Simulation summary

[PET-OMat-S+D3(BJ) (machine-learned potential)] RbAg2PS2Se2 in C2, #5, neutral selenium-on-sulfur antisite (Se_{S}), relative to the pure elements, supercell of 32 atoms: formation energy = 0.4 eV
[PET-MAD-S 1.6 (machine-learned potential)] MgTi2Ga2 in P4/mbm: shear modulus (Hill average) = 52.87 GPa, Young's modulus (Hill average) = 133.6 GPa, elastic constant C11 = 169.6 GPa, elastic constant C12 = 21.67 GPa, elastic constant C13 = 89.05 GPa, elastic constant C33 = 110.3 GPa